Calculated properties

With r2SCANh, we obtain for dibarium ferrite [C2] an enthalpy of formation of -2.4 eV per atom.

With DFT-PBE, we obtain for Os3Al3Si4 [Im-3m] an enthalpy of formation of -0.3 eV per atom.